Calculated properties

aqueous [Hg(NH2OH)2(H2O)3]²⁺ ion, distorted square pyramidal, singlet, ligand bound by 2 amine N, protonated at O on N ×2; ligand, in any protonation state: hydroxylamine by B3LYP-D4/C-PCM with no outer waters -> bond length d(Hg–N) to the amine donor 2.153 Å, shortest Hg–OH2 bond length 2.568 Å, maximum Hg–O(water) bond length 2.748 Å